Computed values

amorphous Ga-Zn oxide (Ga:Zn = 1:5), O atom (bonded to 1 Ga and 2 Zn at 1.81 to 1.96 Å), defect-free, quenched sample 2
functional: HSE06 on r²SCAN geometries
remark: such values missed their lab check; a learned potential made the glass
¹⁷O NMR quadrupolar coupling parameter C_Q: 5.09 MHz

clean NiAl(110) slab, surface Al atom (bonded to 6 Ni and 4 Al, and to O of the adsorbate; 0.1 Å above the adsorbate-free surface's top heavy atom; one of 2 alike) beside adsorbed atomic O, adsorption density 1.08 nm⁻²
functional: r²SCAN on r²SCAN+rVV10 geometries
Bader atomic charge q(Al) in the electronic ground state: 1.82 e
QTAIM charge of Al in the presence of the core hole, including the hole's charge: 0.67 e

silicon, gold on a lattice site complexed with interstitial oxygen (Au_Si–O_i), charge 0, spin 1/2, about Cs symmetry, nucleus: Au with 4 Si at 2.37 to 2.43 Å, part of the defect, 2.42 Å from the atom with the most spin
functional: DD-PBE0 on HSE06 geometries
remark: transition-metal guests' couplings missed their lab check
¹⁹⁷Au Fermi contact term a_iso: -38.6 MHz
¹⁹⁷Au hyperfine anisotropy parameter (A∥ − a_iso)/2: 17.8 MHz

a 4-atom Sb cluster on bare GaN(10-10), unreacted with the surface
functional: HSE06+D3(BJ)//r²SCAN+rVV10
remark: the same calculation in r2SCAN+rVV10 missed its lab check
energy of the heaped or upright form less the flat-lying form: 1.10 eV

a-SiCN:H with 21 at.% H (modeled as Si46N32C26H28), one NH3 molecule, at the saddle point, passing through a ring of 9 Si, 4 C and 5 N at one cell's bottleneck, centered 1.39 Å from the nearest atom of the glass before gas insertion, closest approach H to H 1.69 Å
functional: r²SCAN+rVV10
remark: the glass is a bond-switching model; for the intact gas, which may also react with the glass
molecular Bader charge: -0.01 e
bond length (maximum over the molecule's bonds): 1.022 Å
Δr_max of the host atoms: 1.02 Å
strain energy E_strain of the host glass: 1.08 eV

amorphous SiO_x network with stoichiometry x = 1.75 (represented by Si40O70), reaction Si-Si + HF → Si-F + H-Si of one molecule with one Si-Si bond, for one 2.38 Å bond taken as typical, between an attacked Si with 3 O and 1 Si nearest neighbours and a leaving Si with 3 O and 1 Si at 109°, 110° and 117° to the bond
functional: rev-vdW-DF2 on r²SCAN+rVV10 geometries
remark: not checked against measurements; the glass is a bond-switching model
initial-state energy (molecule next to the bond) referenced to the free gas and the bare glass: -0.32 eV

a-HfO2 slab with 6.7 surface OH per nm², reaction C3H9OSi* + H2O → C3H10OSi + OH* at a full inhibitor layer of (dimethylamino)trimethylsilane (bound by SiMe3(NMe2) + H* → SiC3H9* + C2H7N; 2.5 per nm²), 1.19 nm² supercell, gas pressure 10 Pa
functional: transition-state theory on optB88-vdW//r²SCAN+rVV10
remark: r2SCAN+rVV10 missed its lab check on layers' densities and losses; one patch of a glass that a learned potential made
log10 of the net rate per site in s⁻¹ at 150 °C, ignoring competing reactions: -0.8
log10 of the net rate per site in s⁻¹ at 250 °C, ignoring competing reactions: -0.5
log10 of the net rate per site in s⁻¹ at 350 °C, ignoring competing reactions: -0.3
log10 of the net rate per site in s⁻¹ at 450 °C, ignoring competing reactions: -0.2

gas-phase dissociation Te(OH)(OEt)⁺ → Te(OH) + OEt⁺ (rearranged)
functional: ωB97M-V//ωB97X-D3(BJ)
remark: not checked against measurements
dissociation energy at 0 K: 0.54 eV

TiN (100), bare, reaction RuCp2 → C10H9Ru* + H* (by C-H scission, on the surface's metal atoms; RuCp2 = bis(cyclopentadienyl)ruthenium) at a full inhibitor layer of 3-hexyne (bound by hexyne → C6H9* + ½ H2; 2.8 per nm²), less one molecule per cell,, simulation cell cross-section 1.78 nm²
functional: optB88-vdW//r²SCAN+rVV10
remark: not checked against measurements
TS energy relative to separated reactants: 0.69 eV
surface reaction barrier starting from the adsorbed state: 1.73 eV
TS energy on the inhibited surface relative to that on the uninhibited surface, each at its best site: 0.02 eV
reaction energy to the adsorbed products, relative to the separated reactants: 0.03 eV

gas-phase reaction Hf(iPr)4 → HfH(iPr)3 + propene
functional: ωB97M(2)//PBE0-D3(BJ)
remark: not checked against measurements
heat of reaction at 298 K (ΔH, negative if exothermic): 111.5 kJ/mol

heavily doped Si (Fd-3m) with Sn substituting for 1.85% of the host atoms (9.2×10²⁰ cm⁻³), periodically repeated neutral dopants, lattice constants fixed at the undoped r2SCAN values
functional: r2SCAN
average relative change in lattice parameter for an unconstrained cell: 0.375 %
(Δa/a)/N_dopant: 4.08 Å³

monoclinic (P21/c) HfO2 with Nb on 12.5% of the cation sites and N on 6.25% of the anion sites, stress-free, one quasi-random Hf28Nb4O60N4 cell
functional: HSE06
tr(ε^S)/3 (static, relative): 19.3
ε_min^S (static, smallest principal value): 15.5
middle eigenvalue of the static dielectric tensor at fixed strain: 20.5
highest principal component of the static clamped-strain permittivity: 21.9